Simulation summary

gaseous RhHCl4 by r2SCAN-D4//ωB97X-D3(BJ) (remark: the singlet is spin-contaminated, so the true gap may be twice this; a species has a lower, rearranged form) -> singlet–triplet energy difference (singlet minus triplet) 5.1 kJ mol⁻¹
gaseous Ni(tmeda)(CH3O)Cl, tmeda: tetramethylethylenediamine by PW6B95-D3(BJ)//ωB97X-D3(BJ) -> singlet–triplet energy difference (singlet minus triplet) 27.4 kJ mol⁻¹
gaseous Mo(CH3O)(OH)Br2 by PW6B95-D3(BJ)//ωB97X-D3(BJ) (remark: the singlet is spin-contaminated, so the true gap may be twice this) -> singlet–triplet energy difference (singlet minus triplet) 32.0 kJ mol⁻¹
gaseous CoH(CO)2 by PW6B95-D3(BJ)//ωB97X-D3(BJ) (remark: the singlet is spin-contaminated, so the true gap may be twice this) -> singlet–triplet energy difference (singlet minus triplet) 36.6 kJ mol⁻¹
gaseous W(OH)2Cl2 by ωB97M-V//ωB97X-D3(BJ) (remark: strong spin-orbit coupling is left out) -> singlet–triplet energy difference (singlet minus triplet) 25.5 kJ mol⁻¹
gaseous NiHCp by PW6B95-D3(BJ)//ωB97X-D3(BJ) (remark: the singlet is spin-contaminated, so the true gap may be twice this) -> singlet–triplet energy difference (singlet minus triplet) 34.8 kJ mol⁻¹
gaseous MoBr4 by r2SCAN-D4//ωB97X-D3(BJ) (remark: the singlet is spin-contaminated, so the true gap may be twice this) -> singlet–triplet energy difference (singlet minus triplet) 41.5 kJ mol⁻¹
gaseous ReCl5 by PBE0-D3(BJ)//ωB97X-D3(BJ) (remark: the singlet is spin-contaminated, so the true gap may be twice this; strong spin-orbit coupling is left out) -> singlet–triplet energy difference (singlet minus triplet) 29.9 kJ mol⁻¹
gaseous Ir(EtCp) by r2SCAN-D4//ωB97X-D3(BJ) (remark: strong spin-orbit coupling is left out) -> singlet–triplet energy difference (singlet minus triplet) 25.7 kJ mol⁻¹
gaseous Mo(SiH3O)2Cl2 by PBE0-D3(BJ)//ωB97X-D3(BJ) (remark: the singlet is spin-contaminated, so the true gap may be twice this) -> singlet–triplet energy difference (singlet minus triplet) 34.7 kJ mol⁻¹
gaseous W(CH3O)(OH)Cl2 by ωB97M-V//ωB97X-D3(BJ) (remark: strong spin-orbit coupling is left out) -> singlet–triplet energy difference (singlet minus triplet) 15.6 kJ mol⁻¹
gaseous Mo(CH3CH(CH3)O)Cl3 by ωB97M-V//ωB97X-D3(BJ) (remark: the singlet is spin-contaminated, so the true gap may be twice this) -> singlet–triplet energy difference (singlet minus triplet) 33.9 kJ mol⁻¹
gaseous MoH(NMe2)3 by PBE0-D3(BJ) (remark: a ground state's spin is unsure) -> singlet-state energy minus triplet-state energy 10.6 kJ mol⁻¹
gaseous Ni(HCOO)Cl by r2SCAN-D4//ωB97X-D3(BJ) (remark: the singlet is spin-contaminated, so the true gap may be twice this) -> singlet–triplet energy difference (singlet minus triplet) 43.2 kJ mol⁻¹
gaseous WCp2 by r2SCAN-D4//ωB97X-D3(BJ) (remark: the singlet is spin-contaminated, so the true gap may be twice this; strong spin-orbit coupling is left out) -> singlet–triplet energy difference (singlet minus triplet) 18.8 kJ mol⁻¹
gaseous Mo(NH2O)(OH)Cl2 by r2SCAN-D4//ωB97X-D3(BJ) (remark: the singlet is spin-contaminated, so the true gap may be twice this) -> singlet–triplet energy difference (singlet minus triplet) 40.3 kJ mol⁻¹
gaseous Mo(OHCH2O)(OH)I2 by ωB97M-V//ωB97X-D3(BJ) (remark: the singlet is spin-contaminated, so the true gap may be twice this) -> singlet–triplet energy difference (singlet minus triplet) 38.7 kJ mol⁻¹
gaseous RhHCl2 by r2SCAN-D4//PBE0-D3(BJ) (remark: a ground state's spin is unsure) -> singlet-state energy minus triplet-state energy 25.5 kJ mol⁻¹
gaseous IrBr3 by r2SCAN-D4//PBE0-D3(BJ) (remark: a ground state's spin is unsure) -> singlet-state energy minus triplet-state energy 20.4 kJ mol⁻¹, energy of the quintet relative to the triplet 23.5 kJ/mol
gaseous Mo(SiH3O)(OH)Br2 by r2SCAN-D4//ωB97X-D3(BJ) (remark: the singlet is spin-contaminated, so the true gap may be twice this) -> singlet–triplet energy difference (singlet minus triplet) 40.8 kJ mol⁻¹